Calculated properties

formula & functional & remark & log10(k$_{f}$/s⁻¹) at 200 °C & log10(k$_{f}$/s⁻¹) at 300 °C & log10(k$_{f}$/s⁻¹) at 400 °C & common logarithm of the reaction probability per molecule striking the surface from the gas at 300 °C \\
\hline
HCN(ads) → CN(ads) + H(ads) on Al$_{3}$Sc(111) with mixed Al/Sc termination & harmonic transition-state theory on optB88-vdW//rev-vdW-DF2 & the same calculation in rev-vdW-DF2 missed its lab check on barriers & 2.7 & 4.6 & 5.9 & 0.0 \\